Task: estimate the r2SCAN result for cubic CoNi₆Al [Fm3̄m].
Answer: G-modulus 100 GPa and modulus of elasticity 259 GPa

Q: What does HSE06 give for triclinic CaSnGeO₅ [P1̄]?
A: The net spin moment is 0.00 μB per atom.

Q: What does r2SCAN give for rhombohedral HfNbC₂ [R3̄m]?
A: The heat of formation is -0.88 eV per atom.

Task: estimate the r2SCAN+rVV10 result for trigonal BiSb₂Te₃ [P3̄m1].
Answer: elongation of the crystal's equilibrium form 1, equilibrium morphology flatness 2.7, fraction of the Wulff shape covered by the predominant {hkl} family 53 %, mean surface energy of the equilibrium morphology 0.295 J m-2, 5 nm particle formation energy -0.065 eV per atom and sphericity of the Wulff shape 0.78